gaseous TaF4(NiPr2), name: (diisopropylamido)tetrafluorotantalum by ωB97X-D3(BJ) -> Ta Hirshfeld charge 0.88 e, Hirshfeld atomic charge of each F -0.24 e, stockholder charge on the diisopropylamide ligand 0.09 e